Calculated properties

(101) surface of α-cristobalite SiO₂ with 4.9 Q³ silanols per nm², reaction O-H* + SiH3Cl → O-SiH3* + HCl (first ligand exchange), 1.63 nm² cell | transition-state theory on HSE06-D3(BJ)//r²SCAN+rVV10 with a ωB97M-V cluster correction (remark: r2SCAN+rVV10 missed its lab check on barriers) | log10 of the rate of crossing the barrier in s⁻¹ (from the gas at 1 Torr, per free site, 100 °C) -5.0 | log10 of the rate of crossing the barrier in s⁻¹ (from the gas at 1 Torr, per free site, 200 °C) -3.7 | log10 of the rate of crossing the barrier in s⁻¹ (from the gas at 1 Torr, per free site, 300 °C) -2.8 | log10 of the rate of crossing the barrier in s⁻¹ (from the gas at 1 Torr, per free site, 400 °C) -2.2 | log10 of the rate constant of crossing the barrier in s⁻¹ (from the adsorbed state, 100 °C) 0.7 | log10 of the rate constant of crossing the barrier in s⁻¹ (from the adsorbed state, 200 °C) 3.0